Compound  Symmetry  System  Method  Remark  Result
the reactant complex of the gas-phase abstraction MoO2Cl2 + CH3 → MoO2Cl + CH3Cl  -  doublet  ωB97X-D3(BJ)  -  ΔS with respect to the free reactants at 298 K and 1 bar -118.2 J/(mol K); r_Mo–C (extra reactant–reactant bond) 3.03 Å; Mayer bond order of the extra molybdenum–carbon bond connecting the two reactant fragments 0.21; sum of Hirshfeld atomic charges Σq over the fragment from reactant 1 -0.06 e; summed atomic spin populations Σρ_spin of the reactant 1 fragment 0.13
AlN  -  As dopant on an Al site, charge -3, spin 1/2, about C1 symmetry, nucleus: N with 4 Al at 1.81 to 2.04 Å, 2.42 Å from the atom with the most spin  r2SCAN on HSE06 geometries  this charge is never the stable one; in a test radical the isotropic part was over 25% off the all-electron value  ¹⁴N Fermi contact hyperfine constant 6.78 MHz; axial part b of the ¹⁴N hyperfine interaction (A∥ = a_iso + 2b) 2.27 MHz
reaction Mo(N(CH3)2)2* + O* → Mo(CH3NCH2)(N(CH3)2)* + OH* on Mo(321)  -  -  rev-vdW-DF2  this method puts whole depositions too far uphill  ΔE_rxn (species adsorbed separately) -0.12 eV
an O vacancy in amorphous Ga2O3  -  180-atom sample no. 4, Fermi level at the conduction band minimum, against ½O2  HSE  a learned potential made the glass; not checked against measurements  defect formation energy at the lowest-energy site, q = 0 2.87 eV
amorphous phase of InGaZnO4 (270 K/ps quench)  -  O atom (bonded to 3 In and 1 Ga; 3.12 Å from the defect) at interstitial H (charge -1; as a hydroxyl; nearest metals Zn at 2.6 Å, In at 2.7 Å, In at 2.7 Å, In at 2.7 Å and In at 2.9 Å)  HSE06 on r2SCAN geometries  such values missed their lab check; a learned potential made the glass; it may ionize in a larger cell; metals trap two of the electrons, and in HSE06 such forms are almost never as stable as charge +1  ¹⁷O quadrupolar coupling constant C_Q 3.02 MHz
electron-impact cracking of Si3Cl8 gas to Si(SiCl3)Cl2⁺ + SiCl3 + 2e⁻  -  parent molecule: octachlorotrisilane  B2GP-PLYP-D3(BJ)//ωB97X-D3(BJ)  not checked against measurements  thermodynamic energy threshold E_thr at 0 K 10.74 eV
reaction 3 RhCl(PF3)2(g) + 11/2 SiH4(g) → Rh3Si4(s) + 6 PF3(g) + 3/2 SiCl2(g) + 11 H2(g)  -  -  CCSD(T) with measured sublimation enthalpies and rev-vdW-DF2's formation energy of the solid  -  reaction enthalpy ΔH at T = 298 K -6.99 eV
hydroxylated (-111) surface of monoclinic HfO2 with 2.3 terminal and 2.3 bridging OH groups per nm²  -  surface Hf atom (bonded to 6 O, and to C of the adsorbate; 1.6 Å below the adsorbate-free surface's top heavy atom) beside intact adsorbed (2,4-dimethylpentadienyl)(ethylcyclopentadienyl)ruthenium, coverage 0.76 per nm²  PBEsol ΔSCF on r2SCAN+rVV10 geometries  its lab check passed, but had no case like this; its calibration, in a metal, may not carry over; less sure for a transition metal in a compound  Hf 4f7/2 XPS peak position on a binding-energy scale zeroed at the adsorbate-free surface's vacuum level and calibrated with one measured line 21.11 eV
the aqueous cleavage of the B-O bond of [B(OH)F2-OSiH3]⁻ (a cluster model of borosilicate glass) by HF2⁻  -  3 further explicit waters, etchant at 1 mol/L, dissociative path  LC-ωPBE-D3(BJ)/SMD//B3LYP-D4  this method missed its lab check; continuum solvation is poor at so high a charge  free energy of the pre-reaction complex with respect to the isolated reactants at 25 °C 28.7 kJ/mol; relative Gibbs free energy of the intermediate at 25 °C (bond broken and not replaced, separated reactants = 0) 92.1 kJ/mol; Gibbs free energy of the product complex relative to the separated reactants at 25 °C 19.3 kJ/mol
amorphous SiO2 with 4.1 OH per nm²  -  etch step (*O)3Si(OH) + HF(g) + MeOH(g) → (*O)3SiF + CH3OH(g) + H2O(g) (HF replacing OH, with MeOH as the proton's relay), at a site where one Si atom starts bonded to O at 1.59, O at 1.61, O at 1.64, O at 1.65 Å, 1.45 nm² cell  RPBE//r2SCAN+rVV10  r2SCAN+rVV10 missed its lab check on barriers; one patch of a glass that a learned potential made; one site of one small amorphous model; the surface is metastable, as it has a lower form  energy barrier from the adsorbed state 1.35 eV; transition state energy with respect to the separated reactants 0.54 eV; energy barrier of the back reaction from the adsorbed products 0.80 eV
adsorbate-free Si(001)-2×1 with one P atom on the nearest crystallographically similar top site not bonded to the site  -  reaction Si2H6(g) → Si2H5* + H* (dissociative adsorption) at the two atoms of one dimer (bare Si and bare Si), 2.36 nm² cell  HSE06-D3(BJ)//r2SCAN+rVV10  not checked against measurements  binding energy before reaction (negative if bound) -0.84 eV; E_rxn (product vs. separated reactants) -2.77 eV
*MoBr4 + *SiCl3 → *MoBr3 + *SiBrCl3 on Si-terminated Mo3Si(110)  -  -  harmonic transition-state theory on optB88-vdW//rev-vdW-DF2  the same calculation in rev-vdW-DF2 missed its lab check on barriers  log10 of the forward rate constant in s⁻¹ at 200 °C, per site at unit coverages 3.1; log10 of the forward rate constant in s⁻¹ at 300 °C, per site at unit coverages 4.8; log10 of the forward rate constant in s⁻¹ at 400 °C, per site at unit coverages 5.9
diamond (C)  -  Pd interstitial  HSE  -  shortest Pd–C separation, defect charge +2 1.80 Å; shortest Pd–C separation, defect charge +1 1.79 Å; shortest Pd–C separation, defect charge 0 1.81 Å; shortest Pd–C separation, defect charge -1 1.80 Å; shortest Pd–C separation, defect charge -2 1.80 Å
electron-impact cracking of Al(SiH3)2 gas to Al(SiH3)⁺ + SiH3 + 2e⁻  -  -  r2SCAN-D4//ωB97X-D3(BJ)  not checked against measurements  thermodynamic energy threshold E_thr at 0 K 9.10 eV
monoclinic ZrO2  P21/c  He migration by the interstitial mechanism, path: the lowest for long-range travel within one plane, charge 0  GGA-PBEsol  not checked against measurements  diffusion barrier 1.56 eV; migration volume (positive if pressure raises the barrier) 4.6 Å³; dE_m/dε for in-plane biaxial strain, (001) plane (ε > 0 in tension) -87 meV/%; strain derivative of the migration barrier for uniaxial stress along [100] (tensile strain positive) -42 meV/%
Rh  -  Pt–vacancy pair (Pt_{Rh}–Vac_{Rh}), in the lowest form on its migration path  GGA-PBEsol  a rival form or path lies close; this method missed its lab check  relaxation volume -3.4 Å³
the aqueous cleavage of the Si-Si bond of Si(SiH3)F2-SiH3 (a cluster model of silicon) by HF2⁻  -  3 further explicit waters, etchant at 1 mol/L, associative path  PBE0-D3(BJ)/SMD//B3LYP-D4  this method missed its lab check; in ωB97M-V/SMD it lies below a neighboring minimum, so is no barrier from that side; the vibrations don't confirm a saddle  free energy of the Si–F bond-forming transition state TS1 relative to the isolated reactants at 25 °C 23.9 kJ/mol
bare Co(0001)  -  reaction [C6H5N]H* + Hf(NMe2)4 → [C6H5N]Hf(NMe2)3* + HNMe2 (Hf(NMe2)4 = tetrakis(dimethylamido)hafnium) at a full inhibitor layer of aniline (bound by aniline → C6H6N* + ½ H2; 2.0 per nm²), less one molecule per cell,, 1.47 nm² cell  r2SCAN+rVV10  -  shorter of the two H-N distances involved in the reaction at the transition state 1.21 Å; longer forming-or-breaking H-N distance at the TS 1.42 Å; shorter of the two Hf-N distances involved in the reaction at the transition state 2.29 Å; longer forming-or-breaking Hf-N distance at the TS 2.44 Å
gaseous SiMe(NMe2)3  -  name: tris(dimethylamino)(methyl)silane  ωB97X-D3(BJ)  -  Si(center)–C(ligand) distance 1.870 Å; Si(center)–N(ligand) distance 1.724 Å; carbon–silicon–nitrogen angle 109 °; θ(N–Si–N) 110 °
4H-SiC  P63mc  P on C's site next to interstitial H, 4H polytype, charge +1, spin 1/2, on the hexagonal site of C, about Cs symmetry, nucleus: Si with 4 C at 1.87 to 1.89 Å, 4.08 Å from the atom with the most spin, mean of 2 alike  HSE  this charge is never the stable one; the isotropic part lacks core polarization  ²⁹Si A-tensor principal component of least magnitude -13.7 MHz; intermediate-magnitude principal value of the ²⁹Si hyperfine tensor -14.0 MHz; ²⁹Si A-tensor eigenvalue of greatest magnitude -18.8 MHz
Si(100)-(2×1) with H-Si-Si-H surface dimers (one H per dimer atom)  -  reaction Ru(tmm)(CO)3 → Ru(tmm)(CO)2* + CO (Ru(tmm)(CO)3 = tricarbonyl(trimethylenemethane)ruthenium) at a full inhibitor layer of butylphosphonic acid (bound by BuPO3H2 + H* → PC4H10O3* + H2; 5.1 per nm²), 1.18 nm² cell, gas at 10 Pa  transition-state theory on rev-vdW-DF2//r2SCAN+rVV10  not checked against measurements; a surface atom is drawn up, over an unknown barrier; from a constrained structure, not a true saddle; its electronic state is in doubt; other bonds change too; with estimated vibrations  Arrhenius activation energy at 250 °C, relative to the adsorbed state 5.32 eV; log k (base 10, k in s⁻¹) for the surface reaction from the adsorbed state at 250 °C -36.9; log10 of the reaction probability per impingement at T = 250 °C -50.8
cubic Cu2LiGe  Fm-3m, cubic  -  r²SCAN  not checked against measurements  AFS (sum of spin-up and spin-down) 32.7 Å⁻²; Fermi velocity averaged over the Fermi surface 11.4 ×10⁵ m/s; density of states at the Fermi level 0.225 states/(eV atom)
transformation of Si(OH)3(OHf(OH)3) into Si(OH)3(OP(O)(OH)2) by aqueous H3PO4 with release of Hf(OH)4  -  undissociated molecules at 1 mol/L in pure water, no explicit solvent  LC-ωPBE-D3(BJ)/SMD//B3LYP-D4  checked against only a few measurements  change in Gibbs energy on reaction at 25 °C 22.6 kJ/mol
a-Si3N4 with 4.3 NH2/nm² and 4.3 NH/nm²  -  reaction N-[C2H6ClSi]* + Ru(EtCp)2 → N-Ru(EtCp)* + [C2H6ClSi]EtCp (Ru(EtCp)2 = bis(ethylcyclopentadienyl)ruthenium) at a full inhibitor layer of dichlorodimethylsilane (bound by SiMe2Cl2 + H* → SiC2H6Cl* + HCl; 2.6 per nm²), 1.16 nm² cell, gas at 10 Pa  transition-state theory on rev-vdW-DF2//r2SCAN+rVV10  not checked against measurements; from a constrained structure, not a true saddle; its edge-sharing tetrahedra may be unusually reactive; one patch of a glass that a learned potential made; the slab has a lower form; with estimated vibrations  log k (base 10, k in s⁻¹) for the surface reaction from the adsorbed state at 250 °C -45.9
(0001)-oriented wurtzite GaN between shorted (111)-oriented palladium electrodes  -  8 cation planes thick, fcc Pd strained to fit the film, abrupt single-domain model, at the interface that the polarization points away from  r2SCAN+rVV10  not checked against measurements  N(film)–Pd(electrode) contacts per unit interface area 11.4 per nm²; minimum distance between N in the film and Pd in the electrode 2.11 Å; average N–Pd contact length (N in the film, Pd in the electrode) 2.11 Å; Ga(film)–Pd(electrode) contacts per unit interface area 26.6 per nm²; minimum distance between Ga in the film and Pd in the electrode 2.70 Å; average Ga–Pd contact length (Ga in the film, Pd in the electrode) 3.00 Å
bare W(110)  -  reaction MoCl5 → MoCl4* + Cl* at a full inhibitor layer of dichlorodimethylsilane (bound by SiMe2Cl2 → SiC2H6* + 2 Cl*; 2.0 per nm²), 1.48 nm² cell  r2SCAN+rVV10  not checked against measurements; the inhibitors move aside, over an unknown barrier  reaction energy to the adsorbed products, relative to the separated reactants -4.16 eV
gas-phase dissociative ionization e⁻ + RuCpMe(CO) → RuCp(CO)⁺ + CH3 + 2 e⁻  -  -  ωB97M-V//ωB97X-D3(BJ)  not checked against measurements  thermodynamic energy threshold E_thr at 0 K 8.88 eV
amorphous In-Zn mixed oxide with a molar In-to-Zn ratio of 1:3  -  In atom (bonded to 6 O; 2.66 Å from the defect) at interstitial H (charge +1; as a hydroxyl; nearest metals Zn at 2.4 Å, Zn at 2.4 Å, Zn at 2.4 Å, In at 2.5 Å and In at 2.7 Å)  HSE06 on r2SCAN geometries  such values missed their lab check, which had only other elements; a learned potential made the glass; the sign means little, as η is near 1  QCC C_Q for In-115 148 MHz
the reaction RuH(PF2)* → RuH* + PF2* on Ru(0001)  -  -  rev-vdW-DF2  -  Ru-P bond length in the transition state (breaking bond) 3.23 Å; transition-state imaginary-mode wavenumber with immobile slab atoms, sign dropped 110 cm⁻¹; net atomic Bader charges summed over the adsorbate in the transition state -0.31 e; ZPE correction to the forward barrier -0.06 eV
Cu(100), with half a layer of Cl in fourfold hollows (c(2×2))  -  reaction Cl* + BuSH → SBu* + HCl (BuSH = butanethiol), 1.01 nm² cell  r2SCAN+rVV10  -  ZPE(TS) − ZPE(separated reactants) -0.02 eV
bare α-Al2O3 (0001) substrate  -  C atom (in C5H7O2; bonded to O and 2 C; one of 2 alike) of reacted acetylacetone (enol) (split into C5H7O2 (on Al) and H (on O)), coverage 0.73 per nm²  PBEsol ΔSCF on r2SCAN+rVV10 geometries  other products may be lower; less sure, as electrons probably drifted into a level that the hole pulls down  C 1s XPS peak position on a binding-energy scale zeroed at the adsorbate-free surface's vacuum level and calibrated with one measured line 292.42 eV
NH3/monolayer MoSe2, freestanding  -  coverage 0.66 per nm², intact  r2SCAN+rVV10  -  slab deformation energy 0.00 eV; adsorbate preparation energy 0.00 eV; interaction energy of the deformed adsorbate and surface -0.17 eV; ΔEc,nl on adsorption (nonlocal dispersion term) -0.10 eV; ΔE_ZPE on adsorption 0.02 eV; largest harmonic wavenumber of the adsorbed species 3587 cm⁻¹